Computed values

Calculations on W on Ga's site with added H near the interface of amorphous Al2O3 on amorphous InGa3Zn2O8 (6.3 Å into the amorphous InGa3Zn2O8 from interface 1) with HISS (remark: one site in one model; shallow levels aren't counted; includes a wider rearrangement of the stack) yield a stable charge state at the VBM of amorphous InGa₃Zn₂O₈ of 4 e and a stable charge state at the CBM of amorphous InGa₃Zn₂O₈ of 3 e.
With TASK, we obtain for vacant O site near the boundary between non-crystalline HfO₂ and non-crystalline InGa₃Zn₂O₈ (layer: amorphous InGa₃Zn₂O₈, distance from interface 2: 4.0 Å, bonded atoms: 1 Ga + 3 In) (remark: one site in one model; shallow levels aren't counted; includes a wider rearrangement of the stack; a lower structure may be missing) a stable charge state at the VBM of amorphous InGa₃Zn₂O₈ of 2 e and a stable charge state at the CBM of amorphous InGa₃Zn₂O₈ of 0.00 e.